First-principles data

reduced-density amorphous InGaZnO₄ (ρ = 5.24 g cm⁻³), In atom (neighbours O at 2.06, 2.12, 2.12, 2.13 and 2.21 Å; H at 2.14 Å; nearest metal Zn at 3.03 Å; 2.14 Å from the defect) at an O vacancy holding two H (charge +1; as two H on metals; the missing O was bonded to 2 In and 2 Zn; nearest metals In at 2.0 Å, In at 2.2 Å, Zn at 2.2 Å, Zn at 2.3 Å and Ga at 3.4 Å) | LAK on r²SCAN geometries (remark: a learned potential made the glass; this form is never the stable one in HSE06) | s contribution to the local spin moment in the PAW sphere -0.002 electrons | on-site p spin magnetisation within the PAW radius -0.003 electrons | d-projected spin population within the atomic PAW sphere 0.000 electrons
gas-phase abstraction WH2Cp2 + NH2 → WHCp2 + NH3 | ωB97M-V//ωB97X-D3(BJ) (remark: this method missed its lab check on transition metals' reaction enthalpies; strong spin-orbit coupling is left out) | ΔHr(T = 298 K) -144.3 kJ mol⁻¹ | Gibbs free energy of the products relative to the reactants at 100 °C and 1 bar -147.1 kJ mol⁻¹ | Gibbs free energy of the products relative to the reactants at 200 °C and 1 bar -147.5 kJ mol⁻¹ | Gibbs free energy of the products relative to the reactants at 300 °C and 1 bar -147.8 kJ mol⁻¹ | Gibbs free energy of the products relative to the reactants at 400 °C and 1 bar -147.9 kJ mol⁻¹